DFT results

According to SevenNet-l3i5+D3(BJ) (machine-learned potential), Cd2OSe in I-42d (pressurized to 2 GPa) has a mean atomic volume of 21.1 A^3/atom.
At the PET-OMat-S (machine-learned potential) level, FeCoNi3 in R3m (at 8 GPa) shows a mean atomic volume of 10.2 A^3/atom.